With GGA-PBEsol, we obtain for PtNi3Sc4Se14 [R-3m] a volume of 20.3 Å^3/atom. Calculations on Al3CoTa2 [P63/mmc] with r²SCAN yield a volume of 14.5 Å^3/atom. Calculations on CsVAs2S7 [C2] with PET-OMat-S (machine-learned potential) yield a volume of 29.4 Å^3/atom. Calculations on WTaN2 [Pc] with HSE yield a volume of 10.3 Å^3/atom. With GGA-PBEsol, we obtain for WHf3C4 [C2/m] a volume of 11.6 Å^3/atom. Calculations on Ru6MoCr [P-6m2] with GGA-PBEsol yield a volume of 13.3 Å^3/atom. Calculations on AlIrO4 [I41md] with HISS yield a volume of 9.5 Å^3/atom. Calculations on Mg2Ba2AsPH2 [P31m] with mBEEF yield a volume of 22.3 Å^3/atom. With MACE-MPA-0 (machine-learned potential), we obtain for RuNi6Zn [P4/mmm] a volume of 11.6 Å^3/atom. With r²SCAN, we obtain for In2TlHg3Y3Mg3 [Imm2] a volume of 23.7 Å^3/atom. Calculations on PdIrNb2 [P4/mmm] with r²SCAN yield a volume of 16.0 Å^3/atom. With HSE, we obtain for Zr2Ni3 [Cmce] a volume of 15.1 Å^3/atom.